{"formula": "tetragonal WRu3", "sg": "I4/mmm", "xc": "MACE-MPA-0 (machine-learned potential)", "VRH shear modulus G [GPa]": 164.4, "Hill-averaged Young's modulus [GPa]": 420.0, "C11 [GPa]": 479.6, "C12 [GPa]": 233.4, "C13 [GPa]": 231.2, "C33 [GPa]": 478.7}